HfNiRh2 (P4/mmm, No. 123) | r2SCAN | nearest-neighbour bond length d(Hf–Rh): 2.71 Å | nearest-neighbour bond length d(Ni–Rh): 2.71 Å
Ag3FrP2Rb2 (R-3m, No. 166) | HSE06 | calculated band-gap energy: 1.89 eV